Computed values

the scandium iridium silver boride ScIr$_2$AgB$_2$ in Cmmm was studied in MS0, where its electronic density of states near the Fermi level (within about 0.2 eV) equals 0.396 states/eV per atom.
tetragonal yttrium dicarbide in I4/mmm was studied in SOGGA, where its electronic density of states near the Fermi level (within about 0.2 eV) equals 0.250 states/eV per atom and its ⟨v$_F$⟩ equals 9.491 10⁵ m/s.
Within r2SCAN meta-GGA, In$_4$Bi intermetallic in P$\bar{3}$m1 (-0.8% strain applied along the [1$\bar{1}$00] axis) is found to have an electronic density of states near the Fermi level (within about 0.2 eV) of 0.418 states/eV per atom, a strain energy per atom of 0.062 meV/atom and a uniaxial stress (tension positive) of -0.083 GPa.
IrPdSi2 in Pmc21 was studied in optB86b-vdW, where its electronic density of states near the Fermi level (within about 0.2 eV) equals 0.214 states/eV per atom.
Within vdW-DF2, Ti$_2$W intermetallic in I4/mmm (+1.5% biaxial strain parallel to (001)) is found to have an electronic density of states near the Fermi level (within about 0.2 eV) of 1.951 states/eV per atom, a ⟨v$_F$⟩ of 2.378 10⁵ m/s, a strain energy per atom of 3.654 meV/atom and an average in-plane stress (tensile positive) of 1.988 GPa.
Ti2Se in P63/mmc (-3.6% biaxial strain in the (0001) plane) was studied in LAK, where its electronic density of states near the Fermi level (within about 0.2 eV) equals 0.514 states/eV per atom, its strain energy per atom equals 28.08 meV/atom and its average in-plane stress (tensile positive) equals -7.907 GPa.
C$_2$SSeY$_4$ in P$\bar{6}$m2 was studied in DFT (PBEsol), where its electronic density of states near the Fermi level (within about 0.2 eV) equals 0.068 states/eV per atom, its Voigt–Reuss–Hill shear modulus equals 74.47 GPa, its Young's modulus E in the Hill approximation equals 181.9 GPa, its c$_{11}$ equals 202.2 GPa, its c$_{12}$ equals 61.59 GPa and its c$_{13}$ equals 56.58 GPa.
Within AM05, Ti$_4$Ru intermetallic in I4/m is found to have an electronic density of states near the Fermi level (within about 0.2 eV) of 1.371 states/eV per atom.
Within DFT-LDA, RbWF6 in R-3 (on the lattice of RbCrF6) (remark: doubtful: the cells may be in different spin or electronic states, so their differences needn't come from the stated change) is found to have an electronic density of states near the Fermi level (within about 0.2 eV) of 1.857 states/eV per atom.
Pd3InCu2 in P-3m1 was studied in DFT (PBEsol), where its electronic density of states near the Fermi level (within about 0.2 eV) equals 0.536 states/eV per atom, its Voigt–Reuss–Hill shear modulus equals 46.09 GPa, its Young's modulus E in the Hill approximation equals 125.7 GPa, its c$_{11}$ equals 199.6 GPa, its c$_{12}$ equals 109.2 GPa and its c$_{13}$ equals 129.9 GPa.
Within LAK, ruthenium monoboride (RuB) in P$\bar{6}$m2 ((11$\bar{2}$0) in-plane biaxial strain of +3.6%, no out-of-plane cell relaxation) is found to have an electronic density of states near the Fermi level (within about 0.2 eV) of 0.302 states/eV per atom, a ⟨v$_F$⟩ of 6.229 10⁵ m/s, a strain energy per atom of 58.25 meV/atom and an average in-plane stress (tensile positive) of 23.14 GPa.
RhPd intermetallic in P4/mmm (keeping the RhNi lattice) was studied in DFT (PBEsol), where its electronic density of states near the Fermi level (within about 0.2 eV) equals 1.263 states/eV per atom, its ⟨v$_F$⟩ equals 4.571 10⁵ m/s, its direction-averaged Drude plasma frequency equals 9.460 eV, its ħω_p,ab equals 9.419 eV, its intraband plasma frequency ω$_p$ (E ∥ c) equals 9.540 eV and its orientation-averaged ρλ product equals 3.473 10⁻¹⁶ Ω m².